the gas-phase dissociative ionization e⁻ + Si(OH)2(OMe)2 → Si(OH)(OMe)2⁺ + OH + 2 e⁻ was studied in ωB97M-V//ωB97X-D3(BJ) (remark: not checked against measurements), where its thermodynamic threshold energy at 0 K equals 12.07 eV.
Within B2GP-PLYP-D3(BJ)//ωB97X-D3(BJ), electron attachment to an isolated InCl2(OSiH3) molecule with dissociation into neutral InCl2 and the SiH3O⁻ anion (remark: not checked against measurements) is found to have a thermodynamic threshold energy at 0 K of 0.52 eV.
Within CCSD(T)//ωB97X-D3(BJ), the gas-phase ion-pair formation e⁻ + NbCl5 → NbCl4⁺ + Cl⁻ + e⁻ (remark: not checked against measurements) is found to have a thermodynamic threshold energy at 0 K of 7.10 eV.
the gas-phase dissociative ionization e⁻ + GeH2(iPr) → GeH2⁺ (as loosely held pieces) + iPr + 2 e⁻ was studied in ωB97M-V//ωB97X-D3(BJ) (remark: not checked against measurements), where its thermodynamic threshold energy at 0 K equals 10.53 eV.
Within B2GP-PLYP-D3(BJ)//ωB97X-D3(BJ), the gas-phase dissociative ionization e⁻ + HfEt(NMe2) → Hf(NMe2) + C2H5⁺ + 2 e⁻ (remark: not checked against measurements; the spin-orbit correction may lower a closed shell slightly too much) is found to have a thermodynamic threshold energy at 0 K of 10.90 eV.
Within ωB97M-V//ωB97X-D3(BJ), the gas-phase dissociative ionization e⁻ + SiF4(NH3) → SiF3(NH3)⁺ + F + 2 e⁻ (remark: not checked against measurements) is found to have a thermodynamic threshold energy at 0 K of 12.31 eV.
the gas-phase dissociative electron attachment e⁻ + HfCpCl → HfCl⁻ + Cp was studied in PBE0-D3(BJ)//ωB97X-D3(BJ) (remark: not checked against measurements; a ground state's spin is unsure), where its thermodynamic threshold energy at 0 K equals 4.19 eV.
the gas-phase ion-pair formation e⁻ + Au(CO) → Au⁻ + CO⁺ + e⁻ was studied in ωB97M-V//ωB97X-D3(BJ) (remark: not checked against measurements; unsure, as CCSD(T) disagrees), where its thermodynamic threshold energy at 0 K equals 12.78 eV.
the gas-phase ion-pair formation e⁻ + SiCl3(O2CH) → SiCl3⁺ + O2CH⁻ + e⁻ was studied in B2GP-PLYP-D3(BJ)//ωB97X-D3(BJ) (remark: not checked against measurements), where its thermodynamic threshold energy at 0 K equals 9.37 eV.
Within PBE0-D3(BJ)//ωB97X-D3(BJ), the gas-phase EI fragmentation pathway CCl3O + e⁻ → CCl3 + O⁺ + 2e⁻ (parent molecule: trichloromethoxy radical) (remark: not checked against measurements) is found to have a thermodynamic threshold energy at 0 K of 17.45 eV.
Within CCSD(T)//ωB97X-D3(BJ), the gas-phase dissociative electron attachment e⁻ + LaH(OMe)2 → LaH(OMe) + OCH3⁻ (remark: not checked against measurements) is found to have a thermodynamic threshold energy at 0 K of 3.30 eV.
Within PBE0-D3(BJ)//ωB97X-D3(BJ), the gas-phase dissociative ionization e⁻ + BH2(SiMe3) → BH(SiMe3)⁺ + H + 2 e⁻ (remark: not checked against measurements) is found to have a thermodynamic threshold energy at 0 K of 11.07 eV.
the gas-phase dissociative ionization e⁻ + TaCl5(PMe3) → TaCl5⁺ + PMe3 + 2 e⁻ was studied in B2GP-PLYP-D3(BJ)//ωB97X-D3(BJ) (remark: not checked against measurements), where its thermodynamic threshold energy at 0 K equals 11.84 eV.
Within ωB97M-V//ωB97X-D3(BJ), the gas-phase ion-pair formation e⁻ + SiMe2(SiMe3) → SiMe2⁻ + SiMe3⁺ + e⁻ (remark: not checked against measurements) is found to have a thermodynamic threshold energy at 0 K of 7.99 eV.
Within B2GP-PLYP-D3(BJ)//ωB97X-D3(BJ), the gas-phase ion-pair formation e⁻ + AlMe3(NH3) → AlMe2(NH3)⁺ + CH3⁻ + e⁻ (remark: not checked against measurements) is found to have a thermodynamic threshold energy at 0 K of 8.50 eV.
Within r2SCAN-D4//ωB97X-D3(BJ), the gas-phase ion-pair formation e⁻ + nBu → C2H5⁻ + C2H4⁺ + e⁻ (parent molecule: butyl radical) (remark: not checked against measurements) is found to have a thermodynamic threshold energy at 0 K of 11.59 eV.
the gas-phase dissociative ionization e⁻ + PF2Cl → PF2 + Cl⁺ + 2 e⁻ was studied in r2SCAN-D4//ωB97X-D3(BJ) (remark: not checked against measurements), where its thermodynamic threshold energy at 0 K equals 16.71 eV.
the gas-phase ion-pair formation e⁻ + RhCp(py) → RhCp⁻ + pyridine⁺ + e⁻ (py: pyridine) was studied in ωB97M-V//ωB97X-D3(BJ) (remark: not checked against measurements), where its thermodynamic threshold energy at 0 K equals 10.50 eV.
Within r2SCAN-D4//ωB97X-D3(BJ), the gas-phase dissociative ionization e⁻ + Ir(allyl)(CO)2 → Ir(CO)2 + allyl⁺ + 2 e⁻ (remark: not checked against measurements) is found to have a thermodynamic threshold energy at 0 K of 11.72 eV.
Within B2GP-PLYP-D3(BJ)//ωB97X-D3(BJ), the gas-phase dissociative ionization e⁻ + Hf(NEt2) → Hf⁺ + NEt2 + 2 e⁻ (remark: not checked against measurements; an atom's spin-orbit lowering may be too small) is found to have a thermodynamic threshold energy at 0 K of 10.51 eV.
the gas-phase dissociative ionization e⁻ + Hf(NEt2)4 → Hf(NEt2)3⁺ (rearranged) + NEt2 + 2 e⁻ was studied in B2GP-PLYP-D3(BJ)//ωB97X-D3(BJ) (remark: not checked against measurements), where its thermodynamic threshold energy at 0 K equals 8.74 eV.
the dipolar dissociation (DD) channel e⁻ + RuF6 → F⁻ + [RuF5]⁺ + e⁻ (gas phase) was studied in PBE0-D3(BJ)//ωB97X-D3(BJ) (remark: not checked against measurements), where its thermodynamic threshold energy at 0 K equals 10.62 eV.
the dipolar dissociation (DD) channel e⁻ + FeBr2(CO) → Br⁻ + [FeBr(CO)]⁺ + e⁻ (gas phase) was studied in CCSD(T)//ωB97X-D3(BJ) (remark: not checked against measurements), where its thermodynamic threshold energy at 0 K equals 7.84 eV.
Within B2GP-PLYP-D3(BJ)//ωB97X-D3(BJ), the gas-phase dissociative ionization e⁻ + MoCpCl(CO)3 → MoCpCl(CO)2 + CO⁺ + 2 e⁻ (remark: not checked against measurements; a ground state's spin is unsure) is found to have a thermodynamic threshold energy at 0 K of 15.36 eV.